Calculated properties

compound; symmetry; system; functional; remark; result
wurtzite GaN with La on 16.7% of the cation sites; -; (0001) film at -2% biaxial strain, one quasi-random Ga40La8N48 cell, single domain; DFT (PBEsol); the same calculation in r2SCAN+rVV10 missed its lab check; piezoelectric constant d33,f of a clamped film (along its normal) 2.28 pm/V
restructured a-SiO2 with F after substituting 2 F for each of 0.7 O atoms per nm²; -; surface area of 1.45 nm² per cell; r²SCAN+rVV10; one patch of a glass that a learned potential made; shift of the vacuum level from the unmodified surface (against the potential deep in the slab) -0.01 eV
SiHI3 adsorbate on the silicon-terminated (112) face of tetragonal-phase MoSi2; -; -; detailed balance with unit sticking on r²SCAN+rVV10//rev-vdW-DF2; "the same calculation in rev-vdW-DF2 missed its lab check on binding energies; a pose with a barely broken bond is lower; some starts fell apart, so it may be short-lived"; "log10 of the desorption rate constant in s⁻¹ (200 °C) 9.7; log10 of the desorption rate constant in s⁻¹ (300 °C) 10.9; log10 of the desorption rate constant in s⁻¹ (400 °C) 11.8"
hydroxylated (-111) face of monoclinic-phase HfO2 bearing 2.3 terminal and 2.3 bridging OH groups per square nanometer; -; "O atom (in C2F3O2; bonded to C, and to Hf of the surface; one of 2 alike) of the adsorbed product of the step OH* + CF3COOH → O2CCF3* + H2O, adsorption density 0.76 nm⁻²"; r²SCAN ΔSCF on r²SCAN+rVV10 geometries; "its lab check passed, but had no case like this; the product may have lower forms"; "core-level O 1s binding energy (from the vacuum level of the adsorbate-free surface, calibrated to one measured line) 537.64 eV; core-level O 1s binding-energy shift (relative to the substrate's own line) 2.44 eV; initial-state part of the O 1s shift (relative to the substrate's own line) 1.33 eV; final-state (screening) part of the O 1s shift (relative to the substrate's own line) 1.11 eV"
α-Al2O3; R-3c; C on Al's site next to N on O's site, charge -2, atom: Al with 5 O at 1.77 to 2.06 Å and 1 N at 2.10 Å, 2.1 Å from the defect; HSE06 ΔSCF on r²SCAN geometries; such values missed their lab check, which had only other elements; core-level Al 2p binding-energy shift (relative to the perfect crystal) -0.64 eV
MoCp(CO) adsorbed on Mo(111); -; -; rev-vdW-DF2; -; "net Bader charge on the adsorbate -1.20 e; work function change on adsorption (one adsorbate per 1.2 nm²) -0.25 eV; highest harmonic wavenumber of the adsorbate 3141 cm-1"
Ti(N(CH3)2)4 adsorbed on Al-terminated γ-TiAl(110); -; -; optB88-vdW//rev-vdW-DF2; the same calculation in rev-vdW-DF2 missed its lab check on binding energies; "harmonic free energy of adsorption at 10 Pa (200 °C) 0.13 eV; harmonic free energy of adsorption at 10 Pa (300 °C) 0.50 eV; harmonic free energy of adsorption at 10 Pa (400 °C) 0.87 eV"
a-Si3N4 surface at coverages of 4.3 nm⁻² for NH2 and 4.3 nm⁻² for NH; -; "C atom (bonded to 3 H and O; one of 4 alike) of intact adsorbed Hf(OMe)4, adsorption density 0.86 nm⁻²"; PBEsol ΔSCF on r²SCAN+rVV10 geometries; "not checked against measurements; one small patch, and a learned potential made the glass; the surface is metastable, as it has a lower form"; core-level C 1s binding-energy shift (relative to C bonded to 3 H and O in gaseous Hf(OMe)4) -1.49 eV
CF3CO* → CF3* + CO* on Rh(111) precovered with 4.0 I atoms/nm²; -; in-plane cell area 1.01 nm²; RPBE//rev-vdW-DF2; -; "activation barrier from the adsorbed reactant 1.58 eV; reverse activation barrier from the separately adsorbed products 2.37 eV; energy of the transition state less that on the clean surface, both relative to the gas 0.49 eV"
layered hexagonal (held flat) AlN with Sc on 33.3% of the cation sites; -; clamped to the wurtzite phase's (0001) plane at +2% biaxial strain, one quasi-random Al32Sc16N48 cell; DFT-LDA; not checked against measurements; energy relative to the wurtzite film 66.3 meV per formula unit
one H2O molecule on free-standing monolayer 1H-WSe2 with two Se vacancies, one in each face and as close as they can be; -; -; RPBE-D3(0) on r²SCAN+rVV10 geometries; "r2SCAN+rVV10 missed its lab check on the few such cases measured; the molecule can also react with the sheet"; adsorption energy (in its physisorption well, negative if bound) -0.332 eV
Ni3Si; Pm-3m; -; PBEsol + defect scattering theory; "not checked against measurements; may not be converged with the cell's size"; residual resistivity per at.% of excess Si (dilute limit, with Si on Ni's site as the compensating defect) 56.1 μΩ cm
amorphous indium zinc oxide (In:Zn = 1:3 in atomic ratio) with interstitial oxygen; -; at a site where it rests at charge 0 as a peroxide ion, with O bonded to Zn at 1.94 Å, Zn at 2.09 Å, In at 2.42 Å, and O bonded to Zn at 2.01 Å, In at 2.16 Å, Zn at 2.50 Å; r2SCAN meta-GGA; "a learned potential made the glass; not checked against measurements, and a related check on crystals missed; one site in one model"; transition level above valence band (0/-2) 0.63 eV
H–Si(100)(2×1) with one Si–H bond per dimer atom; -; "C atom (in C13H17HfO; bonded to H, 2 C and Hf; one of 8 alike) of the adsorbed product of the step Si-H* + Hf(MeCp)2Me(OMe) → Si-Hf(MeCp)2(OMe)* + CH4, adsorption density 0.85 nm⁻²"; HSE06 ΔSCF on r²SCAN+rVV10 geometries; "its lab check passed, but had no case like this; the product may have lower forms"; core-level C 1s binding energy (from the vacuum level of the adsorbate-free surface, calibrated to one measured line) 289.58 eV
GaN; -; complex of F substituting for N and B substituting for Ga, most favourable atomic arrangement for each defect charge; DD-r²SCAN; not checked against measurements; "lowest principal value of the elastic dipole (positive if it expands the crystal) (charge 0) -20.6 eV; middle principal value of the elastic dipole (positive if it expands the crystal) (charge 0) -20.6 eV; highest principal value of the elastic dipole (positive if it expands the crystal) (charge 0) 13.1 eV"
(001)-oriented SrRuO3/P4mm-PbTiO3/SrRuO3 heterostructure with SrO-terminated electrodes under short-circuit boundary conditions; -; 17 cation planes thick, ending in TiO2, cubic perovskite SrRuO3 strained to fit the film, abrupt single-domain model, with Zr in place of all the outermost cations at its top interface; LDA on r²SCAN+rVV10 geometries; not checked against measurements; energy difference between the polarities (polarized up minus down) 0.43 J/m²
gaseous AlHF2; -; -; PBE0-D3(BJ); -; "Al-H distance (centre to ligand) 1.557 Å; Al-F distance (centre to ligand) 1.639 Å; intrinsic atomic orbital charge on the central Al 1.47 e; Bader charge on the central Al 2.44 e"
(111) surface of iridium with one adatom; -; reaction Ir* + HCOOH(g) → Ir(HCOO)(g) + 0.5 H2(g) at the added Ir atom (originally bonded to 3 Ir), surface area of 1.59 nm² per cell; r²SCAN+rVV10; "not checked against measurements; another spin state is close in energy"; overall reaction energy per atom removed 4.69 eV
a free-standing (100) film of 8 cation layers cut from anatase (I41/amd) TiO2; -; 2×1 cell, with 2 NH3 taken up on each face per 72 Å² cell; r²SCAN+rVV10; not checked against measurements; "effective coordination number in cation layer 1 (counted from the surface, mean of both faces) 5.0; effective coordination number in cation layer 2 (counted from the surface, mean of both faces) 5.7; effective coordination number in cation layer 3 (counted from the surface, mean of both faces) 5.9; effective coordination number in cation layer 4 (counted from the surface, mean of both faces) 5.9"
HfZrO4; Cmmm; interstitial N, in the growth that favours it most, with chemical potentials relative to the elements of -1.03 eV for N; r²SCAN with HSE06 band edges; "a lower state may be missing; not checked against measurements"; "formation energy with Fermi level at valence band top (charge -3) 14.20 eV; formation energy with Fermi level in mid gap 4.93 eV"
ZnO (P63mc) with Lu on 6.25% of the Zn sites (2.6×10²¹ cm⁻³); -; periodic array of neutral dopants, at the undoped r2SCAN lattice, site symmetry 3m; r2SCAN meta-GGA; not checked against measurements; "mean nearest-neighbor distance of Lu 2.059 Å; shortest nearest-neighbor distance of Lu 2.054 Å; longest nearest-neighbor distance of Lu 2.073 Å; displacement of Lu from the lattice site 0.05 Å; mean nearest-neighbor distance of the replaced atom in the undoped host 1.973 Å"
InP; -; Pb substituting for In; r²SCAN+rVV10; -; Bader charge of the Pb atom (defect charge +1) 0.77 e
the gas-phase reaction SiH2Br2 + NH3 → SiH2Br(NH2) + HBr; -; -; PBE0-D3(BJ); "not checked against measurements; the saddle lies below the separated products; the barrier from the reactants' complex may be much higher"; "activation enthalpy at 298 K (one step, from separated reactants) 12.9 kJ/mol; activation entropy at 298 K and 1 bar (one step, from separated reactants) -151 J/(mol K)"
Ga3Zr2; Fdd2; relaxed using the r2SCAN functional, c the shortest axis and b the longest; LAK; -; "product ρλ of resistivity and mean free path (constant mean free path, along a) 22.5 ×10⁻¹⁶ Ω m²; product ρλ of resistivity and mean free path (constant mean free path, along b) 26.3 ×10⁻¹⁶ Ω m²; product ρλ of resistivity and mean free path (constant mean free path, along c) 13.8 ×10⁻¹⁶ Ω m²; product ρλ of resistivity and mean free path (constant mean free path, from the conductivity's mean over directions) 19.3 ×10⁻¹⁶ Ω m²"